{"formula": "transition state for the gas-phase ligand-exchange reaction SiF4 + SiCl4 → SiClF3 + SiCl3F", "case": "singlet path", "xc": "ωB97X-D3(BJ)", "length of the forming Si–F bond [Å]": 1.82, "Mayer bond order (MBO) of the Si–F bond being formed": 0.66}
{"formula": "transition state for the gas-phase ligand-exchange reaction ReF6 + SiCl4 → ReClF5 + SiCl3F", "case": "doublet path", "xc": "ωB97X-D3(BJ)", "length of the forming Si–F bond [Å]": 1.78, "Mayer bond order (MBO) of the Si–F bond being formed": 0.67}
{"formula": "third transition state in the aqueous cleavage of the Si-F bond of Si(OH)3-F by water", "case": "2 further explicit waters, in pure water, associative path; at this point: Si-F breaks and 2 H transfers", "xc": "B3LYP-D4/C-PCM", "Si–F_LG distance (LG: leaving group) [Å]": 2.120, "magnitude of the imaginary vibrational frequency [cm-1]": 192}
{"formula": "gas-phase reaction between SiF4 and SiF2 yielding the insertion product SiF3SiF3", "xc": "ωB97X-D3(BJ)", "Si–F distance in the product (broken bond) [Å]": 3.23, "Si–F Mayer bond order in the product (broken bond)": 0.00, "Si-Si distance (new bond in the product) [Å]": 2.32, "Si-Si Mayer bond order (new bond in the product)": 0.91, "r_Si–F (new bond, product geometry) [Å]": 1.58, "BO_Mayer(Si–F) of the new bond in the product": 1.18}
{"formula": "intermediate in the aqueous cleavage of the Si-F bond of Si(OH)3-F by water", "case": "1 further explicit water, in pure water, associative path; at this point: adduct", "xc": "B3LYP-D4/C-PCM", "Si–F_LG distance (LG: leaving group) [Å]": 1.699}